| formula | theory | result |
|---|---|---|
| an adatom of Ti on free-standing monolayer 2H-MoSe2 | HSE06 hybrid DFT | stable defect charge q (EF = midgap) 0.00 e; maximum stable charge state 2 e; lowest accessible stable charge state q 0.00 e |
| free-standing Janus MoSSe ML (2H) containing O at one Se site | rev-vdW-DF2 | stable defect charge q (EF = midgap) 0.00 e |